Sr2TiSnO6 (Fm-3m), +1% biaxial strain in the (001) plane; DFT-PBE; computed band gap: 3.08 eV
HgSrN (P42/mmc); PW91; computed band gap: 0.00 eV
GeBi2Sb2Te7 (No. 156); PBE0@PBE (remark: doubtful: the step to a band edge, which was taken from another method's bands, may not hold here); computed band gap: 0.89 eV
PbLi8O6 (No. 148); PBE+D3(BJ); computed band gap: 2.58 eV
SrI2 (No. 225); DFT-r2SCAN; computed band gap: 3.59 eV
rutile GeO2 (P42/mnm), -4.5% uniaxial strain along [001]; HSE06@PBE; computed band gap: 3.74 eV [experimental value: unstrained GeO2 (rutile, P42/mnm): band gap = 4.6 eV]
BaPt2S3 (P41212); HSE06@PBE; computed band gap: 1.94 eV
Sr2SnFeO6 (Fm-3m); DFT (LDA); computed band gap: 0.00 eV
MoCu5 (R-3c); DFT (LDA); computed band gap: 0.00 eV
SnSi3Ge4 (P-43m); GW (G0W0@PBE); computed band gap: 0.73 eV
ZrHfPb2O6 (No. 123), at 5 GPa; HSE06@PBE; computed band gap: 3.52 eV
PbGeSi2N4O2 (No. 1); DFT-HSE06; computed band gap: 2.92 eV
SnSi11 (No. 8); PBE0@PBE; computed band gap: 1.46 eV
SnHfSr2O6 (No. 123); HSE06@PBE; computed band gap: 4.09 eV
ordered Ge0.5Si0.5O2 (No. 8), under biaxial strain of -3% in the (100) plane; DFT-PBE; computed band gap: 4.14 eV
cinnabar-type HgSe (P3221); GW (G0W0@PBE); computed band gap: 1.15 eV [experimental value: HgSe (F-43m): band gap = 0.0 eV (zero-gap material)]
VTa5N6 (No. 174), +1% [1-100] uniaxial strain; DFT-PBEsol; computed band gap: 0.00 eV
Zn2HgCd3Se6 (No. 156), (0001) plane strained biaxially by +1.5%, remaining dimensions unchanged; HSE06@PBE; computed band gap: 0.88 eV
HfTi3NbN5 (I4mm); DFT-r2SCAN; computed band gap: 0.00 eV
wurtzite AlN (No. 186), under biaxial strain of -0.5% in the (0001) plane; HSE06@PBE; computed band gap: 5.65 eV [experimental value: unstrained AlN (2H, P63mc): band gap = 6.2 eV (direct)]
Au7NaO4 (No. 12); DFT-PBEsol; computed band gap: 0.67 eV
Al7P3Sb4 (No. 44); PBEsol+D3(BJ); computed band gap: 0.63 eV
Sn2SiGeO8 (No. 71), under biaxial strain of -0.75% in the (001) plane; HSE06@PBE; computed band gap: 3.51 eV
ZrSi2O6 (No. 21), at 6 GPa; HSE06@PBE; computed band gap: 6.80 eV